{"formula": "amorphous In-Zn-O with In:Zn = 1:5", "case": "O atom (bonded to 1 In and 3 Zn; 3.26 Å from the defect) at an O vacancy holding two H (charge +2; as one H on metal and a hydroxyl; the missing O was bonded to 4 Zn; nearest metals Zn at 1.9 Å, Zn at 2.0 Å, Zn at 2.2 Å, Zn at 2.4 Å and Zn at 2.7 Å)", "xc": "r2SCAN", "remark": "such values missed their lab check; a learned potential made the glass", "quadrupole coupling C_Q of ¹⁷O [MHz]": 2.23, "field-gradient asymmetry η": 0.76}
{"formula": "amorphous In-Ga-O with In:Ga = 3:1", "case": "O atom (bonded to 3 In and 1 Ga; 3.22 Å from the defect) at interstitial H (charge -1; as a hydroxyl; nearest metals Ga at 2.3 Å, In at 2.4 Å, Ga at 2.6 Å, In at 2.6 Å and In at 3.4 Å)", "xc": "HSE06 on r2SCAN geometries", "remark": "such values missed their lab check; a learned potential made the glass; it may ionize in a larger cell; metals trap two of the electrons, and in HSE06 such forms are almost never as stable as charge +1; the sign means little, as η is near 1", "quadrupole coupling C_Q of ¹⁷O [MHz]": -1.91}
{"formula": "amorphous In-Zn-O with In:Zn = 1:2", "case": "O atom (bonded to 3 In and 1 Zn at 1.99 to 2.47 Å), defect-free quenched configuration #3", "xc": "LAK on r2SCAN geometries", "remark": "such values missed their lab check; a learned potential made the glass", "quadrupole coupling C_Q of ¹⁷O [MHz]": 1.00}
{"formula": "amorphous 1:1:2 indium-gallium-zinc oxide", "case": "O atom (bonded to 1 Ga and 2 Zn; 3.73 Å from the defect) at interstitial H (charge +1; as a hydroxyl; nearest metals Ga at 2.4 Å, Zn at 2.5 Å, Ga at 2.7 Å, Zn at 2.8 Å and In at 2.9 Å)", "xc": "LAK on r2SCAN geometries", "remark": "such values missed their lab check; a learned potential made the glass", "quadrupole coupling C_Q of ¹⁷O [MHz]": 4.32}
{"formula": "amorphous 1:4:1 indium-gallium-zinc oxide", "case": "O atom (bonded to 1 In, 1 Ga and 1 Zn; 1.69 Å from the defect) at interstitial H (charge +1; as a hydroxyl; nearest metals Ga at 2.2 Å, Zn at 2.4 Å, Ga at 2.7 Å, In at 2.8 Å and In at 2.9 Å)", "xc": "LAK on r2SCAN geometries", "remark": "such values missed their lab check; a learned potential made the glass", "quadrupole coupling C_Q of ¹⁷O [MHz]": -3.83}
{"formula": "amorphous Ga-Zn-O with Ga:Zn = 2:1", "case": "O atom (bonded to 2 Ga and 1 Zn; 3.15 Å from the defect) at an O vacancy holding one H (charge +1; as H on metal; the missing O was bonded to 2 Ga and 1 Zn; nearest metals Ga at 1.7 Å, Zn at 1.8 Å, Ga at 3.0 Å, Zn at 3.3 Å and Ga at 3.5 Å)", "xc": "LAK on r2SCAN geometries", "remark": "such values missed their lab check; a learned potential made the glass", "quadrupole coupling C_Q of ¹⁷O [MHz]": 4.44}
{"formula": "am-In2O3", "case": "O atom (bonded to 4 In at 2.13 to 2.36 Å), defect-free quenched configuration #5", "xc": "r2SCAN with semicore states", "remark": "such values missed their lab check; a learned potential made the glass", "quadrupole coupling C_Q of ¹⁷O [MHz]": 1.95}
{"formula": "amorphous Ga-Zn-O with Ga:Zn = 1:1", "case": "O atom (bonded to 1 Ga and 2 Zn; 2.81 Å from the defect) at an O vacancy holding two H (charge +2; as one H on metal and a hydroxyl; the missing O was bonded to 1 Ga and 2 Zn; nearest metals Ga at 1.7 Å, Zn at 2.1 Å, Zn at 2.1 Å, Zn at 2.9 Å and Zn at 3.8 Å)", "xc": "HSE06 on r2SCAN geometries", "remark": "such values missed their lab check; a learned potential made the glass; the sign means little, as η is near 1", "quadrupole coupling C_Q of ¹⁷O [MHz]": 4.83}
{"formula": "amorphous In-Ga oxide (In:Ga = 1:2)", "case": "O atom (bonded to 2 In and 1 Ga; 3.94 Å from the defect) at interstitial H (charge -1; as a hydroxyl; nearest metals Ga at 2.4 Å, Ga at 2.6 Å, In at 2.7 Å, Ga at 2.9 Å and In at 2.9 Å)", "xc": "HSE06 on r2SCAN geometries", "remark": "such values missed their lab check; a learned potential made the glass; metals trap two of the electrons, and in HSE06 such forms are almost never as stable as charge +1; includes a lasting rearrangement of the glass", "quadrupole coupling C_Q of ¹⁷O [MHz]": 5.43}
{"formula": "amorphous In-Zn-O with In:Zn = 5:1", "case": "O atom (bonded to 3 In and 1 Zn; to 2 In and 1 Zn without the defect; 3.18 Å from the defect) at interstitial H (charge -1; as a hydroxyl; nearest metals Zn at 2.5 Å, In at 2.7 Å, In at 2.9 Å, In at 2.9 Å and In at 3.1 Å)", "xc": "LAK on r2SCAN geometries", "remark": "such values missed their lab check; a learned potential made the glass; it may ionize in a larger cell; metals trap two of the electrons, and in HSE06 such forms are almost never as stable as charge +1; includes a lasting rearrangement of the glass", "quadrupole coupling C_Q of ¹⁷O [MHz]": 2.87}
{"formula": "amorphous In-Ga-O with In:Ga = 1:1", "case": "O atom (bonded to 3 In and 1 Ga; 3.65 Å from the defect) at an O vacancy with one H 3.2 Å away (charge -1; as H on metal; the missing O was bonded to 1 In and 2 Ga; the metals nearest to the vacant site are In at 1.7 Å, Ga at 1.7 Å, Ga at 2.2 Å, Ga at 2.6 Å and Ga at 3.5 Å)", "xc": "LAK on r2SCAN geometries", "remark": "such values missed their lab check; a learned potential made the glass; metals trap two of the electrons, and in HSE06 such forms are almost never as stable as charge +1; includes a lasting rearrangement of the glass", "quadrupole coupling C_Q of ¹⁷O [MHz]": 2.62}
{"formula": "amorphous In-Ga-O with In:Ga = 1:5", "case": "O atom (bonded to 3 Ga; 3.28 Å from the defect) at an O vacancy holding one H (charge -1; as H on metal; the missing O was bonded to 3 Ga; nearest metals Ga at 1.8 Å, Ga at 1.8 Å, Ga at 2.6 Å, Ga at 3.4 Å and Ga at 3.5 Å)", "xc": "r2SCAN", "remark": "such values missed their lab check; a learned potential made the glass; metals trap two of the electrons, and in HSE06 such forms are almost never as stable as charge +1; includes a lasting rearrangement of the glass", "quadrupole coupling C_Q of ¹⁷O [MHz]": 4.73, "field-gradient asymmetry η": 0.69}
{"formula": "amorphous 2:3:1 indium-gallium-zinc oxide", "case": "O atom (bonded to 1 In, 1 Ga and 1 Zn at 1.82 to 2.09 Å), defect-free quenched configuration #5", "xc": "r2SCAN with semicore states", "remark": "such values missed their lab check; a learned potential made the glass", "quadrupole coupling C_Q of ¹⁷O [MHz]": 5.36}
{"formula": "amorphous Ga-Zn-O with Ga:Zn = 5:1", "case": "O atom (bonded to 2 Ga and 1 Zn; 2.85 Å from the defect) at an O vacancy (charge +2; the missing O was bonded to 3 Ga; nearest metals Ga at 2.1 Å, Ga at 2.6 Å, Ga at 2.7 Å, Ga at 2.9 Å and Ga at 3.8 Å)", "xc": "r2SCAN", "remark": "such values missed their lab check; a learned potential made the glass; includes a lasting rearrangement of the glass", "quadrupole coupling C_Q of ¹⁷O [MHz]": -5.95, "field-gradient asymmetry η": 0.46}
{"formula": "amorphous Ga-Zn-O with Ga:Zn = 1:5", "case": "O atom (bonded to 4 Zn; 2.92 Å from the defect) at interstitial H (charge -1; as H on metal; nearest metals Zn at 1.7 Å, Zn at 2.0 Å, Zn at 2.4 Å, Zn at 2.5 Å and Zn at 2.9 Å)", "xc": "r2SCAN", "remark": "such values missed their lab check; a learned potential made the glass; usually not the lowest form at this charge; the sign means little, as η is near 1", "quadrupole coupling C_Q of ¹⁷O [MHz]": -2.29, "field-gradient asymmetry η": 0.98}
{"formula": "a-InGaZnO4 (cooling rate 3 K/ps)", "case": "O atom (bonded to 2 Ga and 1 Zn; 3.54 Å from the defect) at an O vacancy (charge +2; the missing O was bonded to 2 In and 2 Zn; nearest metals Zn at 2.1 Å, In at 2.2 Å, In at 2.3 Å, Zn at 2.5 Å and Ga at 2.7 Å)", "xc": "r2SCAN", "remark": "such values missed their lab check; a learned potential made the glass; includes a lasting rearrangement of the glass", "quadrupole coupling C_Q of ¹⁷O [MHz]": 5.52, "field-gradient asymmetry η": 0.19}
{"formula": "amorphous In-Ga-Zn oxide (In:Ga:Zn = 2:1:3)", "case": "O atom (bonded to 2 In and 2 Zn; 3.27 Å from the defect) at an O vacancy holding two H (charge +2; as one H on metal and a hydroxyl; the missing O was bonded to 1 Ga and 3 Zn; nearest metals Zn at 1.9 Å, Zn at 2.0 Å, Zn at 2.3 Å, Ga at 3.1 Å and Zn at 3.4 Å)", "xc": "LAK on r2SCAN geometries", "remark": "such values missed their lab check; a learned potential made the glass", "quadrupole coupling C_Q of ¹⁷O [MHz]": 1.42}
{"formula": "amorphous In-Zn oxide (In:Zn = 2:1)", "case": "O atom (bonded to 3 In and 1 Zn; 2.84 Å from the defect) at interstitial H (charge +1; as a hydroxyl; nearest metals In at 2.6 Å, In at 2.7 Å, In at 2.8 Å, In at 2.9 Å and In at 3.0 Å)", "xc": "HSE06 on r2SCAN geometries", "remark": "such values missed their lab check; a learned potential made the glass; the sign means little, as η is near 1", "quadrupole coupling C_Q of ¹⁷O [MHz]": -3.32}
{"formula": "amorphous 3:2:1 indium-gallium-zinc oxide", "case": "O atom (bonded to 2 In and 1 Ga at 1.86 to 2.16 Å), defect-free quenched configuration #3", "xc": "r2SCAN with semicore states", "remark": "such values missed their lab check; a learned potential made the glass", "quadrupole coupling C_Q of ¹⁷O [MHz]": 4.94}
{"formula": "amorphous In-Ga-Zn oxide (In:Ga:Zn = 3:1:1)", "case": "O atom (bonded to 2 In and 1 Zn at 1.88 to 2.08 Å), defect-free, quenched sample 5", "xc": "r2SCAN with semicore states", "remark": "such values missed their lab check; a learned potential made the glass", "quadrupole coupling C_Q of ¹⁷O [MHz]": 5.33}
{"formula": "am-Ga2O3", "case": "O atom (bonded to 3 Ga; 2.90 Å from the defect) at an O vacancy (charge +2; the missing O was bonded to 3 Ga; nearest metals Ga at 2.1 Å, Ga at 2.1 Å, Ga at 2.2 Å, Ga at 3.1 Å and Ga at 3.1 Å)", "xc": "HSE06 on r2SCAN geometries", "remark": "such values missed their lab check; a learned potential made the glass", "quadrupole coupling C_Q of ¹⁷O [MHz]": 7.15}
{"formula": "amorphous In-Ga oxide (In:Ga = 2:1)", "case": "O atom (bonded to 2 In and 1 Ga; to 3 In and 1 Ga without the defect; 3.21 Å from the defect) at an O vacancy (charge +2; the missing O was bonded to 2 In and 1 Ga; nearest metals Ga at 1.9 Å, In at 2.5 Å, In at 2.8 Å, In at 3.2 Å and In at 3.6 Å)", "xc": "HSE06 on r2SCAN geometries", "remark": "such values missed their lab check; a learned potential made the glass; includes a lasting rearrangement of the glass", "quadrupole coupling C_Q of ¹⁷O [MHz]": 4.65}
{"formula": "amorphous 2:1:1 indium-gallium-zinc oxide", "case": "O atom (bonded to 2 In, 1 Ga and 1 Zn; 2.94 Å from the defect) at an O vacancy (charge +2; the missing O was bonded to 2 In, 1 Ga and 1 Zn; nearest metals In at 2.1 Å, Ga at 2.4 Å, In at 2.7 Å, Zn at 2.7 Å and In at 3.5 Å)", "xc": "LAK on r2SCAN geometries", "remark": "such values missed their lab check; a learned potential made the glass", "quadrupole coupling C_Q of ¹⁷O [MHz]": -1.11}
{"formula": "amorphous 10:1:1 indium-gallium-zinc oxide", "case": "O atom (bonded to 3 In and 1 Zn at 2.12 to 2.18 Å), defect-free quenched configuration #7", "xc": "LAK on r2SCAN geometries", "remark": "such values missed their lab check; a learned potential made the glass", "quadrupole coupling C_Q of ¹⁷O [MHz]": 2.31}